Computed values

PBE+D3(BJ) gives PrBiTe2Cl2 in P4mm (-0.5% axial strain in the [110] direction) (remark: doubtful: the cells may be in different spin or electronic states, so their differences needn't come from the stated change) a strain energy per atom of -20.12 meV per atom and a uniaxial stress (tension positive) of -0.598 GPa. GFN1-xTB (tight binding) predicts that 3R graphite (carbon) (biaxially strained by -0.75% in the (0001) plane) has a strain energy per atom of 4.613 meV per atom and a mean in-plane stress σ∥ (positive = tensile) of -11.72 GPa. Stillinger-Weber (force field) predicts that Zn7S4Se3 in R3m (biaxially strained by +1.6% in the (0001) plane) has a strain energy per atom of 4.467 meV per atom and a mean in-plane stress σ∥ (positive = tensile) of 2.097 GPa. MACE-MPA-0+D3(BJ) (machine-learned potential) predicts that ordered HgSe0.25Te0.75 in R3m (+0.5% axial strain in the [0001] direction) has a strain energy per atom of 0.128 meV per atom and a uniaxial stress (tension positive) of 0.243 GPa. MACE-MPA-0+D3(BJ) (machine-learned potential) predicts that an isolated sheet of GdYBr6 (+0.5% equibiaxial in-plane strain) has a strain energy per atom of 0.148 meV per atom and a mean in-plane 2D stress (positive = tensile) of 0.085 N/m. PET-MAD-S 1.6 (machine-learned potential) gives Zr3NbMo2N6 in Cm (biaxially strained by -0.5% in the (010) plane) a strain energy per atom of 1.033 meV per atom and a mean in-plane stress σ∥ (positive = tensile) of -2.761 GPa. PET-MAD-S 1.6 (machine-learned potential) gives rhombohedral yttrium oxyfluoride (biaxially strained by -2.4% in the (0001) plane) a strain energy per atom of 11.64 meV per atom and a mean in-plane stress σ∥ (positive = tensile) of -6.197 GPa. PBEsol predicts that ordered Sc0.75In0.25N in R-3m (-4.5% strain along [0001], no Poisson relaxation) (remark: doubtful) has a strain energy per atom of 30.55 meV per atom. PET-OMat-S (machine-learned potential) gives ordered Mg0.75Zn0.25S in C2/m (biaxially strained by +1.2% in the (010) plane) a strain energy per atom of 2.274 meV per atom and a mean in-plane stress σ∥ (positive = tensile) of 1.730 GPa. MACE-MPA-0 (machine-learned potential) predicts that Lu3NiGa5 in P-62m (+0.5% axial strain in the [0001] direction) has a strain energy per atom of 0.173 meV per atom and a uniaxial stress (tension positive) of 0.596 GPa. PET-OMat-S (machine-learned potential) predicts that InGaAl2O6 in Cm (+1% axial strain in the [001] direction) (remark: doubtful: it relaxed to a cell whose proportions differ from the given one's by over 8%) has a strain energy per atom of 0.498 meV per atom and a uniaxial stress (tension positive) of 1.379 GPa. GFN1-xTB (tight binding) gives 3C-silicon carbide (biaxially strained by -0.5% in the (111) plane) a strain energy per atom of 0.865 meV per atom and a mean in-plane stress σ∥ (positive = tensile) of -2.507 GPa. EAM (force field) gives B2 CoAl in Pm-3m (-1% biaxial strain in the (001) plane) a strain energy per atom of 0.175 meV per atom and a mean in-plane stress σ∥ (positive = tensile) of -0.006 GPa. PET-OMat-S (machine-learned potential) predicts that vanadium nitride in P63/mmc (biaxially strained by +0.5% in the (0001) plane) has a strain energy per atom of 0.868 meV per atom and a mean in-plane stress σ∥ (positive = tensile) of 3.182 GPa. PBEsol gives NaBaBi in P-62m (+2.25% biaxial strain in the (0001) plane) a strain energy per atom of 4.790 meV per atom and a mean in-plane stress σ∥ (positive = tensile) of 0.981 GPa. optB88-vdW predicts that GeBi2Te4 in R3m (biaxially strained by -3% in the (0001) plane) has a strain energy per atom of 12.39 meV per atom and a mean in-plane stress σ∥ (positive = tensile) of -1.968 GPa. GFN1-xTB (tight binding) predicts that ordered GaP0.875As0.125 in F-43m (biaxially strained by +0.75% in the (111) plane) has a strain energy per atom of 1.104 meV per atom and a mean in-plane stress σ∥ (positive = tensile) of 1.056 GPa. PBE gives Ba2ZrSnO6 in Fm-3m (+2% biaxial strain in the (001) plane) (remark: doubtful) a strain energy per atom of 9.846 meV per atom. GFN1-xTB (tight binding) predicts that α-Ga4GeO8 in C2/m (-2% biaxial strain in the (010) plane) has a strain energy per atom of 5.712 meV per atom and a mean in-plane stress σ∥ (positive = tensile) of -4.058 GPa. PET-OMAD-S (machine-learned potential) predicts that CaLaSn6 in P4/mmm (biaxially strained by +1% in the (110) plane) has a strain energy per atom of 1.414 meV per atom and a mean in-plane stress σ∥ (positive = tensile) of 0.843 GPa. PET-MAD-S 1.6 (machine-learned potential) gives Au2CuIn in P4/mmm (+3% biaxial strain in the (001) plane) a strain energy per atom of 4.118 meV per atom and a mean in-plane stress σ∥ (positive = tensile) of 1.298 GPa. MACE-MPA-0 (machine-learned potential) predicts that WNbCSi in R3m (biaxially strained by +3.6% in the (0001) plane) has a strain energy per atom of 20.88 meV per atom and a mean in-plane stress σ∥ (positive = tensile) of 6.497 GPa. PBEsol predicts that NaAg2Br2I in P3m1 (+3% (11-20) biaxial strain, out-of-plane dimension fixed) has a strain energy per atom of 8.803 meV per atom and a mean in-plane stress σ∥ (positive = tensile) of 1.727 GPa. PBE predicts that GeSi2O6 in C2 (-3% strain along [100], no Poisson relaxation) has a strain energy per atom of 3.153 meV per atom and a uniaxial stress (tension positive) of -2.212 GPa. PET-OMAD-S (machine-learned potential) gives AuSbTe2 in R3m (biaxially strained by -3% in the (11-20) plane) a strain energy per atom of 13.74 meV per atom and a mean in-plane stress σ∥ (positive = tensile) of -2.933 GPa. PET-OMat-S (machine-learned potential) predicts that NiCu5 in C2/m (biaxially strained by -1.5% in the (001) plane) has a strain energy per atom of 5.119 meV per atom and a mean in-plane stress σ∥ (positive = tensile) of -4.857 GPa. CHGNet 0.3.0 (machine-learned potential) gives FePt3 in P4/mmm (biaxially strained by +0.75% in the (001) plane) a strain energy per atom of 0.699 meV per atom and a mean in-plane stress σ∥ (positive = tensile) of 0.996 GPa. PET-OMat-S (machine-learned potential) gives an isolated sheet of vanadium ditelluride (in-plane uniaxial ε = +1.5%, ⊥ shortest lattice translation) a strain energy per atom of 1.094 meV per atom and a uniaxial stress as force per unit width (positive for tension) of 0.618 N/m. PBE gives Sr2TiHfO6 in Amm2 (-2% biaxial strain in the (001) plane) a strain energy per atom of 11.05 meV per atom and a mean in-plane stress σ∥ (positive = tensile) of -6.543 GPa. AM05 gives Ge4SSeTe2 in Pm (biaxially strained by -1.5% in the (010) plane) a strain energy per atom of 2.990 meV per atom and a mean in-plane stress σ∥ (positive = tensile) of -1.360 GPa. PBE+D3(BJ) predicts that CaSe2 in I4/mmm (+3% axial strain in the [001] direction) has a strain energy per atom of 2.573 meV per atom and a uniaxial stress (tension positive) of 1.061 GPa. PET-OMat-S+D3(BJ) (machine-learned potential) predicts that La3ReO8 in Cmcm ([010]–[100] shear strain: +2.25%) has a strain energy per atom of 1.558 meV per atom and a shear component of the stress tensor of 1.594 GPa.